{"formula": "gaseous Mo(MeCp)(CO)(NO)", "case": "name: carbonyl(methylcyclopentadienyl)(nitrosyl)molybdenum", "xc": "r²SCAN-D4//ωB97X-D3(BJ)", "remark": "not checked against measurements", "E(neutral) − E(anion) with both at the neutral equilibrium geometry [eV]": 1.18, "electron affinity E(optimized neutral) − E(optimized anion) [eV]": 1.49, "anion vertical detachment energy [eV]": 1.96}
{"formula": "gaseous Zr(NH2)", "case": "name: amidozirconium", "xc": "B2GP-PLYP-D3(BJ)//ωB97X-D3(BJ)", "remark": "not checked against measurements; a ground state's spin is unsure; spin-contaminated; not a one-electron transition, so may not be a spectrum's first strong band", "E(neutral) − E(anion) with both at the neutral equilibrium geometry [eV]": 0.33}